Simulation summary

With HSE06, we obtain for NaCdP (P4/nmm) a theoretical Eg (direct) of 0.96 eV.